DFT results

ZnO (P63mc), wurtzite structure, in compression along [2-1-10], other stresses relaxed / r2SCAN meta-GGA (remark: past the first instability in r2SCAN) / length of the most stretched Zn–O bond at 14% compressive strain 1.960 angstrom / length of the most stretched Zn–O bond at 16% compressive strain 1.959 angstrom / length of the most stretched Zn–O bond at 18% compressive strain 1.959 angstrom / length of the most stretched Zn–O bond at 20% compressive strain 1.958 angstrom / length of the most stretched Zn–O bond at 22% compressive strain 1.960 angstrom / length of the most stretched Zn–O bond at 24% compressive strain 1.959 angstrom